Relaxed structures from a DFT study of the etch step (*N)2(*NH)Si(NH2) + HF(g) + NH3(g) → (*N)(*NH)SiF(NH2) + *NH + NH3(g) (HF breaking the Si-N back bond (to *N), with NH3 as the proton's relay) on β-Si3N4(0001) with 6.0 NH2 and 6.0 NH per nm²

They can include metastable forms and reference structures, such as a clean host or a free molecule. Learned potentials proposed many of the starting structures, and made any amorphous part.

A slab (FH49N70Si45), relaxed in r2SCAN+rVV10 with the first 60 atoms held:
165
Lattice="13.1581 0 0 -6.5791 11.3953 0 0 0 25" pbc="T T F"
H 10.907 0.976 6
H 6.859 1.361 6
H 1.971 1.461 6
H 4.328 4.775 6
H 0.28 5.159 6
H 8.55 5.26 6
H -2.251 8.573 6
H 6.859 8.958 6
H 1.971 9.058 6
H 4.546 1.866 6.36
H -0.657 2.727 6.36
H 9.269 3.005 6.359
H -2.033 5.664 6.36
H 5.922 6.525 6.36
H 2.689 6.803 6.359
H 4.546 9.463 6.36
H -0.657 10.323 6.36
H -3.89 10.602 6.359
N 8.772 0 7.197
Si 10.487 0.212 7.197
Si 7.731 1.379 7.197
Si 1.52 2.207 7.197
N -0.203 2.392 7.197
N 4.609 2.426 7.197
N 8.752 2.779 7.197
N 2.193 3.798 7.197
Si 3.908 4.011 7.197
Si 1.152 5.177 7.197
Si 8.099 6.006 7.197
N -1.97 6.225 7.197
N 6.376 6.191 7.197
N 2.173 6.577 7.197
N -4.386 7.597 7.197
Si -2.672 7.809 7.197
Si 7.731 8.975 7.197
Si 1.52 9.804 7.197
N -0.203 9.989 7.197
N 4.609 10.023 7.197
N -4.406 10.375 7.197
N 4.386 0 8.649
N 10.985 1.02 8.649
N 1.97 1.372 8.649
N 6.783 1.406 8.649
Si 5.059 1.591 8.649
Si -1.152 2.42 8.649
Si 9.251 3.586 8.649
N -2.193 3.799 8.649
N 4.406 4.818 8.649
N 0.203 5.205 8.649
N 8.549 5.171 8.649
Si -1.52 5.389 8.649
Si 5.427 6.218 8.649
Si 2.672 7.384 8.649
N 4.386 7.597 8.649
N -2.173 8.617 8.649
N 1.97 8.969 8.649
N 6.782 9.003 8.649
Si 5.059 9.188 8.649
Si -1.152 10.017 8.649
Si -3.908 11.183 8.649
N 8.772 0.001 10.13
Si 10.494 0.197 10.101
Si 7.739 1.392 10.101
Si 1.507 2.21 10.099
N -0.218 2.388 10.092
N 4.617 2.413 10.096
N 8.755 2.796 10.095
N 2.194 3.798 10.127
Si 3.914 4.001 10.102
Si 1.161 5.189 10.102
Si 8.084 6.005 10.107
N -1.961 6.214 10.091
N 6.359 6.191 10.094
N 2.181 6.592 10.096
N -4.387 7.597 10.125
Si -2.669 7.797 10.097
Si 7.737 8.985 10.104
Si 1.507 9.805 10.102
N -0.219 9.99 10.095
N 4.619 10.008 10.097
N -4.397 10.39 10.099
Si -1.173 2.408 11.545
Si -1.501 5.376 11.542
N 10.99 0.998 11.555
N 1.956 1.382 11.559
N 6.795 1.418 11.559
Si 5.076 1.589 11.556
Si 9.239 3.613 11.556
N 10.96 3.796 11.633
N 4.408 4.802 11.557
N 0.218 5.212 11.554
N 8.528 5.182 11.563
Si 5.419 6.206 11.558
Si 2.668 7.401 11.558
N -2.173 8.603 11.552
N 1.953 8.975 11.557
N 6.802 9.018 11.562
Si 5.081 9.183 11.561
Si -1.164 10.005 11.553
Si -3.911 11.201 11.557
N 4.387 0.002 11.657
N 4.387 7.597 11.652
N -0.172 2.433 12.925
N 4.56 2.456 12.938
N 8.761 2.724 12.934
N -2.003 6.242 12.916
N 6.426 6.211 12.933
N 2.163 6.53 12.941
N -0.154 10.019 12.934
N 4.57 10.051 12.943
N -4.412 10.332 12.943
Si 10.481 0.226 13.021
Si 7.733 1.365 13.013
Si 1.519 2.228 13.003
Si 3.895 4.033 13.024
Si 1.131 5.169 13.03
Si -2.683 7.797 12.999
Si 7.726 8.957 13.032
Si 1.543 9.805 13.021
Si 8.119 6.004 13.054
N 8.774 0 13.185
N 2.19 3.804 13.181
N -4.376 7.604 13.171
H 4.194 1.827 13.646
H 9.519 2.677 13.614
H -0.505 3.123 13.599
H 2.912 6.496 13.631
H 6.064 6.839 13.647
H 4.169 9.417 13.633
H -0.509 10.659 13.639
H -2.291 5.627 13.67
H -3.787 10.482 13.727
N 10.914 1.136 14.425
N 4.34 4.922 14.433
N 0.156 5.06 14.446
H -1.044 8.601 14.377
N 6.754 8.894 14.448
N 2.088 8.977 14.434
N 6.746 1.342 14.451
N 1.969 1.39 14.467
H 6.153 2.159 14.547
N 8.556 5.225 14.501
N -2.042 8.436 14.5
H 1.475 0.513 14.591
H 11.887 1.371 14.552
H 8.439 4.233 14.613
H 5.319 5.107 14.598
H 1.778 8.027 14.581
H 6.079 9.619 14.632
H -0.536 5.742 14.717
H -2.402 9.312 14.897
H 9.21 5.634 15.156
H 10.492 0.817 15.286
H 7.329 1.254 15.277
H 1.788 1.985 15.268
H 3.868 4.646 15.281
H 0.64 4.714 15.262
H 7.213 8.561 15.284
H 2.043 9.517 15.286
H 3.525 0.445 15.446
H -2.178 7.346 15.406
H 5.128 0.156 15.461
N -2.354 11.148 15.71
F -2.252 6.466 15.97
H -2.377 11.045 16.718
